Simulation summary

a mean-field microkinetic model on r2SCAN+rVV10//rev-vdW-DF2 (worse than guessing on published processes) gives Ru thermal ALD on Ru(0001) with RuCl₄ as the precursor and Al(CH₃)₃ as the co-reactant (doses: 10 Pa for 2 s then 100 Pa for 10 s, with 5 s purges) (remark: this model missed its lab check; the precursor may be bound too weakly, as this method favours another spin; no growth of Ru, with solid C favoured; that may be false, as this functional puts deposition too far uphill; the outcome rests on a by-product's vapour pressure, which is very unsure) a net Ru atom uptake per ALD cycle at 400 °C of 0.00 atoms/nm².

a mean-field microkinetic model on r2SCAN+rVV10//rev-vdW-DF2 (worse than guessing on published processes) gives thermal ALD of RuSi on Ru/Si-terminated CsCl-type RuSi(110) from Ru(Me-amd)2(CO)2, then SiCl4, then H2 (doses: 10 Pa for 2 s then 100 Pa for 10 s then 100 Pa for 10 s, with 5 s purges, Me-amd: N,N'-dimethylacetamidinate) (remark: this model missed its lab check; growth from the precursor alone may be false; the model has no sink for the precursor's carbon, so any that stays limits growth; saturation is unsure, as dense layers rebuild the surface; no growth of RuSi, with solid Si3N4 favoured; that may be false, as this functional puts deposition too far uphill; not yet steady) a net Ru atom uptake per ALD cycle at 100 °C of 0.014 atoms/nm² and a net Si atom uptake per ALD cycle at 100 °C of 0.00 atoms/nm².